DFT results

The (101) surface of Sc5Ag4Zn (P4/mmm) (6.6 Å film) was studied in SOGGA, where its workfunction equals 3.41 eV.
Within PBEsol, neutral antisite Sb on the In sublattice in In$_{2}$Ga$_{2}$Al$_{3}$Sb$_{7}$ (Imm2) (28-atom cell, from the pure elements) is found to have a defect formation energy of 1.40 eV.
Within PBEsol, LiSc2BiO6 (R3) is found to have a heat of formation of -2.40 eV per atom.
Within PBEsol, FeCo$_{5}$Ni$_{2}$(100) surface (I4/mmm) (3.5 Å film) (remark: doubtful) is found to have a spin polarization around the Fermi energy of -71.42 %.
Within PET-OMat-S (machine-learned potential), FePd$_{5}$ (Cmmm) is found to have a compression modulus of 141 GPa.
LaCu$_{4}$In (Cmmm) was studied in r2SCAN, where its density of states within about 0.4 eV of the Fermi energy equals 0.509 states/eV per atom.
Within SCAN+rVV10, a thin (001)-oriented layer of V$_{2}$W$_{5}$ (about 14 Å thick ({310} on the underlying cubic axes)) is found to have a density of states within about 0.2 eV of the Fermi energy of 0.615 states/eV per atom.
SrCa$_{2}$Au(110) surface (P4mm) (8.0 Å film) was studied in LDA, where its workfunction equals 1.87 eV.
MnNi$_{2}$Zn (I4/mmm) was studied in PBEsol, where its cell parameter a equals 3.739 Å, its lattice parameter c equals 6.550 Å, its mass density equals 8.624 g cm⁻³, its nearest-neighbor distance averaged over all atoms equals 2.485 Å and its shortest nearest-neighbor distance equals 2.485 Å.
Within PBEsol+DMFT, MoCo$_{3}$Si$_{4}$ (R3) is found to have a largest paramagnetic-state d-shell local moment at long times of 0.188 Bohr magnetons, a largest instantaneous d-shell magnetic moment of 1.673 Bohr magnetons and a quasiparticle mass enhancement of 1.312.
The (010) surface of MnSbS2Cl (Pnma) (7.5 Å film) was studied in sX-LDA (remark: not the ground state), where its calculated band gap equals 2.57 eV.
Within PBEsol, Zr$_{3}$Ti$_{2}$Zn (P4/mmm) is found to have a compression modulus of 103 GPa.
Within HSE06, Zr$_{8}$N$_{3}$O$_{2}$(100) surface (C2/m) (15.6 Å film) (remark: doubtful: it includes the strain energy of another functional's geometry) is found to have a surface energy σ of 1.81 J/m2.
A two-dimensional crystal of TaOI$_{2}$ (C2/m) (1 layer) was studied in HISS, where its VBM depth below vacuum equals 5.94 eV.
CaHgBr$_{2}$(11$\bar{2}$0) surface (R$\bar{3}$m) (14.5 Å film) was studied in PBEsol, where its calculated smallest valence-to-conduction band gap at the same k-point equals 2.144 eV.
Within r2SCAN, neutral antisite Cr on the Al sublattice in ZnCrAlS$_{4}$ (Imma) (28-atom cell, from the pure elements) is found to have a defect formation energy of 0.46 eV.
A Ti atom occupying a Bi lattice site (3-fold site) in pilsenite (Bi$_{4}$Te$_{3}$) (1 in 16) was studied in PBEsol (remark: doubtful), where its net spin magnetization integrated over the cell equals 0.453 Bohr magnetons and its largest atomic spin magnetic moment equals 0.241 Bohr magnetons.
Within HSE03, TaPd$_{3}$(10$\bar{1}$0) surface (P6$_{3}$/mmc) (14.2 Å film) is found to have a density of states within about 0.2 eV of the Fermi energy of 0.465 states/eV per atom.
La$_{2}$SnO$_{5}$ (Pbam) was studied in HISS, where its calculated smallest valence-to-conduction band gap at the same k-point equals 4.677 eV.
AuCu I was studied in OFR2, where its density of states within about 0.4 eV of the Fermi energy equals 0.307 states/eV per atom.
The neutral Ge self-interstitial in SnGeSi$_{4}$ (P$\bar{3}$m1) (36-atom cell, from the pure elements) was studied in PBEsol, where its defect formation energy equals 2.38 eV.
RhPt$_{2}$Al$_{3}$(110) surface (P4/mmm) (10.3 Å film) was studied in PBEsol, where its density of states within about 0.2 eV of the Fermi energy equals 0.307 states/eV per atom.
ordered InTa$_{0.5}$Nb$_{0.5}$O$_{4}$ (P2) was studied in MS2, where its atomic volume equals 12.1 Å³ per atom.
A neutral vacancy on the La sublattice in LaAu$_{6}$ (C2/c) (28-atom cell) was studied in HSE06, where its density of states within about 0.4 eV of the Fermi energy equals 0.300 states/eV per atom.
ordered Ga$_{0.2}$Al$_{0.8}$P$_{0.4}$As$_{0.6}$(100) surface (I$\bar{4}$m2) (5.9 Å film) was studied in PBEsol, where its surface energy σ equals 0.91 J/m2.
ordered In$_{0.75}$Ga$_{0.25}$Se$_{0.5}$S$_{0.5}$ (P3m1) was studied in DD-r2SCANH, where its calculated largest energy gap near the Fermi level equals 1.748 eV and its calculated energy gap between occupied and unoccupied states equals 1.748 eV.
Within HSE06, a (311) slab of silver (Ag) (Fm$\bar{3}$m) (12.2 Å film) is found to have a density of states within about 0.2 eV of the Fermi energy of 0.218 states/eV per atom.
Within PET-MAD-S 1.6 (machine-learned potential), the (100) surface of BaPtPdIn2 (P4/nmm) (7.1 Å film) (remark: doubtful: the cells may differ in a second way, such as a distortion that only some of them made, so their differences needn't come from the stated change) is found to have a surface energy σ of 0.82 J/m2.
MgIn$_{2}$Ga$_{2}$(100) surface (P4/mbm) (3.6 Å film) was studied in PBEsol, where its workfunction equals 3.95 eV.
A neutral vacancy on the Ni sublattice in CrNiGe (Cmcm) (24-atom cell, from the pure elements) was studied in PET-OMat-S (machine-learned potential), where its defect formation energy equals 1.00 eV.
Within rVV10, a sheet of Ge3S2I2 (C2/m) (2 layers) is found to have a cleavage energy of 0.39 J/m2.
A neutral H interstitial in KNa2YI6 (R3) (30-atom cell) was studied in LDA (remark: doubtful), where its calculated largest energy gap near the Fermi level equals 1.413 eV.